## ScGeTe3 in P21/m
HSE results
calculated band gap E_g: 0.00 eV

## Sr2BiCu3O6 in P4/mmm
HSE results
calculated band gap E_g: 2.30 eV

## PdRhTe in Pnma
r²SCAN results
calculated band gap E_g: 0.00 eV

## Mg2ZnWO6 in R3
HSE results
calculated band gap E_g: 4.51 eV

## Cu3AuZn6 in P21/m
r²SCAN results
calculated band gap E_g: 0.00 eV

## InVCl4 in C2/c
HSE results
calculated band gap E_g: 1.67 eV

## SrCa(O2)2 in C2
HSE results
calculated band gap E_g: 5.10 eV

## C28H24CoN4O10 in P-1
HSE results
calculated band gap E_g: 2.78 eV